Simulation summary

compound  space group  method  result
Al2Pt8Ta  C2/m  r²SCAN  orbital-resolved DOS at EF for Ta 5d (eV⁻¹ per Ta atom) 0.54; orbital-resolved DOS at EF for Pt 5d (eV⁻¹ per Pt atom) 0.55; orbital-resolved DOS at EF for Al 3p (eV⁻¹ per Al atom) 0.23
Y2AgGa2  P4/mbm  r²SCAN  orbital-resolved DOS at EF for Y 4d (eV⁻¹ per Y atom) 1.00; orbital-resolved DOS at EF for Ag 4d (eV⁻¹ per Ag atom) 0.093; orbital-resolved DOS at EF for Ga 4s (eV⁻¹ per Ga atom) 0.029; orbital-resolved DOS at EF for Ga 4p (eV⁻¹ per Ga atom) 0.40
AlBe3Ta2  P6_3/mmc  r²SCAN  orbital-resolved DOS at EF for Ta 5d (eV⁻¹ per Ta atom) 1.11; orbital-resolved DOS at EF for Al 3p (eV⁻¹ per Al atom) 0.098
AuCoY3  C2/m  r²SCAN  orbital-resolved DOS at EF for Y 4d (eV⁻¹ per Y atom) 0.97; orbital-resolved DOS at EF for Co 3d (eV⁻¹ per Co atom) 0.69; orbital-resolved DOS at EF for Au 5d (eV⁻¹ per Au atom) 0.075
Sn4Mn4Sm3  Immm  r²SCAN  orbital-resolved DOS at EF for Sm 5d (eV⁻¹ per Sm atom) 0.80; orbital-resolved DOS at EF for Mn 3d (eV⁻¹ per Mn atom) 0.54; orbital-resolved DOS at EF for Sn 5s (eV⁻¹ per Sn atom) 0.012; orbital-resolved DOS at EF for Sn 5p (eV⁻¹ per Sn atom) 0.14
In2Pd3Mn  P4/mmm  r²SCAN  orbital-resolved DOS at EF for Mn 3d (eV⁻¹ per Mn atom) 0.27; orbital-resolved DOS at EF for Pd 4d (eV⁻¹ per Pd atom) 0.22; orbital-resolved DOS at EF for In 5s (eV⁻¹ per In atom) 0.086; orbital-resolved DOS at EF for In 5p (eV⁻¹ per In atom) 0.34
CaCu3Rh4O12  Im-3  r²SCAN  orbital-resolved DOS at EF for Ca 3d (eV⁻¹ per Ca atom) 0.010; orbital-resolved DOS at EF for Cu 3d (eV⁻¹ per Cu atom) 0.22; orbital-resolved DOS at EF for Rh 4d (eV⁻¹ per Rh atom) 1.14; orbital-resolved DOS at EF for O 2p (eV⁻¹ per O atom) 0.34
Mg3Ag12Ga  P4/mmm  r²SCAN  orbital-resolved DOS at EF for Ag 4d (eV⁻¹ per Ag atom) 0.040; orbital-resolved DOS at EF for Ga 4s (eV⁻¹ per Ga atom) 0.10; orbital-resolved DOS at EF for Ga 4p (eV⁻¹ per Ga atom) 0.64